Calculated properties

## (2×1)-reconstructed Ge(100) surface with one OH/H pair on every dimer and all OH on the same side of the row, etch step (*Ge)2(*GeH)Ge(OH) + H2O(g) + H2O(g) → (*Ge)2Ge(OH)2 + *GeH2 + H2O(g) (H2O breaking the Ge-Ge dimer bond, with a second H2O as the proton's relay), at the Ge whose 2.51 Å bond ruptures, initially bound to O at 1.80 Å and to Ge at 2.44, 2.45 and 2.51 Å, lateral cell area 1.28 nm²
r2SCAN+rVV10 results
remark: this method missed its lab check on barriers; a higher saddle may lie on the way; the saddle covers only part of the step
activation energy E_a with respect to the adsorbed reactant state: 1.34 eV
relative TS energy (separated reactants = 0): -0.09 eV
ΔE‡_rev (adsorbed products → TS): 0.71 eV